First-principles data

| crystal | space group | case | theory | remark | result |
|---|---|---|---|---|---|
| Hf3P2 | Pnma | structure optimized with r2SCAN, axes chosen so that a > c > b | r2SCAN + Boltzmann transport with a constant mean free path | this method missed its lab check | normal Hall coefficient at 295 K (low field along a, negative for n-type conduction) -6.87 ×10⁻¹⁰ m³/C; ordinary RH at 295 K (H ∥ b, low-field limit, negative if electron-like) -21.9 ×10⁻¹⁰ m³/C; RH (ordinary, B → 0, B ∥ c, T = 295 K, negative if electron-like) -3.61 ×10⁻¹⁰ m³/C; direction-averaged ordinary low-field Hall coefficient RH at 295 K (negative for electrons) -10.8 ×10⁻¹⁰ m³/C |
| amorphous InGaZnO4 cooled from the melt at 3 K/ps | - | In atom (neighbours O at 2.00, 2.06 and 2.23 Å; H at 1.83 Å; nearest metal Zn at 3.24 Å; 1.83 Å from the defect) at an O vacancy holding one H (charge +1; as H on metal; the missing O was bonded to 2 In and 1 Zn; nearest metals Zn at 2.1 Å, In at 2.1 Å, In at 2.1 Å, Ga at 3.0 Å and Zn at 3.5 Å) | r²SCAN | not checked against measurements; a learned potential made the glass; without the cell's charged background, about 0.2 eV higher per unit of positive charge; with the core hole its sign may differ | In 1s XPS binding energy shift (initial-state approximation) referenced to the mean of all In sites in the defect-free film 0.66 eV; defect-induced initial-state shift in the In 1s binding energy of the same atom 0.72 eV |
| the Ir2Si-terminated MnP-type IrSi(101) / 7.3 Cl atoms per nm² / Ir2Si-terminated MnP-type IrSi(101) junction | - | listed from the bottom up, close-packed rows parallel, the two leads twinned | r²SCAN | this method missed its lab check; an idealized interface; the parted faces rebuild | work of separation along the weakest cleavage plane 0.60 J m-2 |
| AlI2 on Mo(111) | - | - | RPBE//rev-vdW-DF2 | the same calculation in rev-vdW-DF2 missed its lab check | ΔEf (vs. Al(s), HI(g), H2(g)) -4.47 eV |
| AlN (wurtzite), Mg content 33.3% and Ta content 16.7% of cation sites | - | unstressed single-domain crystal, disorder represented by a single Al24Mg16Ta8N48 quasirandom cell | r²SCAN | not checked against measurements | piezoelectric coefficient e31 -0.56 C/m2; piezoelectric coefficient e15 -0.18 C/m2; piezoelectric stress constant e31,f of a clamped thin film -2.55 C/m2 |
| amorphous In-Zn-O with In:Zn = 1:2 | - | O atom (bonded to 1 In and 3 Zn; 3.94 Å from the defect) at an O vacancy (charge +2; the missing O was bonded to 3 In and 2 Zn; nearest metals Zn at 2.2 Å, In at 2.4 Å, In at 2.4 Å, Zn at 2.4 Å and In at 2.6 Å) | HSE06 on r2SCAN geometries | such values missed their lab check; a learned potential made the glass | ¹⁷O NMR quadrupolar coupling parameter C_Q 2.33 MHz |
| Cl on S's site in free-standing monolayer 2H-MoS2 | - | - | HSE | a lower bound, as the guest's own compounds aren't counted; not checked against measurements | E_form of the neutral defect, Mo-rich, Cl reference: Cl2 gas -0.15 eV; E_form of the neutral defect, S-rich, Cl reference: Cl2 gas 1.31 eV |
| substitutional Mn on the W site with an adjacent H adatom in freestanding single-layer 2H-WS2 | - | - | r2SCAN+rVV10 | such values missed their lab check | transition level ε(0/+) measured from the VBM 0.42 eV; transition level ε(0/+) measured down from the CBM 1.55 eV; defect level ε(+1/0) with respect to the vacuum level -5.53 eV; transition level ε(−/0) measured from the VBM 1.44 eV; transition level ε(−/0) measured down from the CBM 0.53 eV; defect level ε(0/-1) with respect to the vacuum level -4.51 eV |
| monoclinic HfO2 | P21/c | F on O's site, threefold O site, charge -1, no free-carrier scattering, 1e20 defects/cm³, averaged over directions | r2SCAN + T-matrix and Boltzmann transport | this method missed its lab check on dopants that give free carriers; the defect's scattering is probably a little low; the change in the bonds probably reaches beyond the atoms calculated; the host's anharmonic force constants fit less well than usual; sensitive to a small gap between the defect's levels | LTC at 300 K with the defect modelled solely by changes in interatomic force constants 11.2 W/mK |
| the gas-phase reaction SeH(OiPr) → SeH(OH) + propene | - | - | ωB97M-V//PBE0-D3(BJ) in PySCF | not checked against measurements | heat of reaction at 298 K (ΔH, negative if exothermic) 72.7 kJ/mol |
| clean (110)-oriented NiAl surface | - | C atom (in C2H6Ga; bonded to 3 H and Ga; one of 2 alike) of reacted GaMe3 (split into C2H6Ga (on Ni) and CH3 (on Al and Ni)), adsorbate coverage of 1.08 per nm² | r2SCAN on r2SCAN+rVV10 geometries | other products may be lower | ground-state q_Bader(C) -0.35 e; net Bader charge of the core-ionized carbon atom, core-hole charge included -1.20 e; Bader electron gain ΔN of the adsorbate in response to core ionization (overestimates the transferred charge) 0.60 |
| loss of one H atom from adsorbed CH3NH to the Ru(0001) surface, leaving CH2NH* and H* | - | - | r2SCAN+rVV10//rev-vdW-DF2 | the same calculation in rev-vdW-DF2 missed its lab check | activation energy from the adsorbed reactant 0.51 eV |